Within DFT (r2SCAN), PrNi2Ge2 (space group I4/mmm) is found to have a bulk modulus B_0 of 120 GPa.

Within DFT (r2SCAN), Mn4Fe3Al (space group Immm) is found to have a bulk modulus B_0 of 112 GPa.

Within DFT (r2SCAN), YFe4Si2 (space group Pnnm) is found to have a bulk modulus B_0 of 135 GPa.

Within r2SCAN+rVV10, HfTaAlC (space group P-6m2) is found to have a bulk modulus B_0 of 180 GPa.

rock-salt HfC (space group Fm-3m) was studied in DFT (r2SCAN), where its bulk modulus B_0 equals 246 GPa. In the lab, it shows a bulk modulus of 241 GPa (298 K).

Within DFT (r2SCAN), ZrCu2Zn (space group Fm-3m) is found to have a bulk modulus B_0 of 137 GPa.

ZrIrGe (space group Pnma) was studied in DFT (r2SCAN), where its bulk modulus B_0 equals 200 GPa.

TiGe (space group Pnma) was studied in DFT (r2SCAN), where its bulk modulus B_0 equals 136 GPa.

Sr3Cu2Sc2O5S2 (space group I4/mmm) was studied in DFT (r2SCAN), where its bulk modulus B_0 equals 100 GPa.

MoNi9Ga2 (space group P4/mmm) was studied in DFT (r2SCAN), where its bulk modulus B_0 equals 219 GPa.

ZnGaAlO4 (space group Imma) was studied in DFT (r2SCAN), where its bulk modulus B_0 equals 204 GPa.

Within DFT (r2SCAN), Sr2YTaO6 (space group P21/c) is found to have a bulk modulus B_0 of 150 GPa.

Within r2SCAN+rVV10, CsIr2Sb2 (space group I4/mmm) is found to have a bulk modulus B_0 of 50 GPa.

Within DFT (r2SCAN), Hf4C3N (space group R-3m) is found to have a bulk modulus B_0 of 252 GPa.

Y4Ga2O (space group I4/mmm) was studied in DFT (r2SCAN), where its bulk modulus B_0 equals 77 GPa.

Within DFT (r2SCAN), Cu2CdIn2Se5 (space group C2221) is found to have a bulk modulus B_0 of 59 GPa.

Within DFT (r2SCAN), melilite-type Ba2MgGe2O7 is found to have a bulk modulus B_0 of 81 GPa.

SrAuIn4 (space group Cmcm) was studied in DFT (r2SCAN), where its bulk modulus B_0 equals 52 GPa.

Within DFT (r2SCAN), Ca2YNbO6 (space group P21/c) is found to have a bulk modulus B_0 of 151 GPa.

Within DFT (r2SCAN), Cr3FeAs4 (space group P2/m) is found to have a bulk modulus B_0 of 100 GPa.

Within DFT (r2SCAN), Cd2Sn2Sb3N (space group C2) is found to have a bulk modulus B_0 of 53 GPa.

Zr3SiC (space group Cmcm) was studied in DFT (r2SCAN), where its bulk modulus B_0 equals 156 GPa.

Ti6Ga2H (space group Fm-3m) was studied in DFT (r2SCAN), where its bulk modulus B_0 equals 128 GPa.

Within DFT (r2SCAN), BaLaSi2 (space group Cmcm) is found to have a bulk modulus B_0 of 43 GPa.